{"formula": "α-cristobalite SiO2(101) surface with 4.9 single silanol groups/nm²", "case": "reaction O-H* + POCl3 → O-POCl2* + HCl (first ligand exchange), periodic cell with a 1.63 nm² cross section", "xc": "r2SCAN+rVV10", "remark": "this method missed its lab check on barriers", "activation energy from the adsorbed state [eV]": 1.57, "ΔETS (vs. separated reactants) [eV]": 0.89, "backward activation energy from the adsorbed product complex [eV]": 2.13}